Computed values

FeSeF [P3m1, No. 156]
functional: rev-vdW-DF2
net moment: 0.94 μB per atom

K2MnCl4Br2 [I4/mmm, No. 139], (101) slab, 17.0 Å thin film
functional: r2SCAN+rVV10
net moment: 0.33 μB per atom

Rh-Pt compound RhPt4, (110)-oriented slab, ~9 Å thick ({210} of the parent cubic lattice), outermost Pt replaced by Ni
functional: PBEsol+SOC
net moment: 0.17 μB per atom

YNiO3 [Pnma], (001) surface, 5.1 Å film
functional: r2SCAN+rVV10
net moment: 0.20 μB per atom

rubidium chromium vanadium chloride (RbCrVCl6), (11-20)-oriented slab, with a thickness of about 9 Å
functional: GGA-PBEsol
net moment: 0.67 μB per atom

MnCo5Ga2 [I4/mmm], (100) surface, 6.0 Å film
functional: GGA-PBEsol
net moment: 1.17 μB per atom

vanadium tin platinum selenide (VSnPt2Se8) [C2/m, No. 12]
functional: rVV10
net moment: 0.12 μB per atom

LaY2Fe8Ni [R3m]
functional: GGA-PBEsol
net moment: 1.27 μB per atom